First-principles data

TiSi2-type RuAl₂, substitutional silver on the ruthenium site, substituted fraction x = 1/8 | r²SCAN | cell parameter a: 4.732 Å | lattice parameter b: 8.036 Å | unit cell dimension c: 8.863 Å | average distance from the impurity site to the 10 nearest atoms: 2.710 Å | ΔV_atom/V_atom: 2.191 %
Cu₆SnO₈ in Fm3̄m, cubic | r²SCAN | cell parameter a: 9.128 Å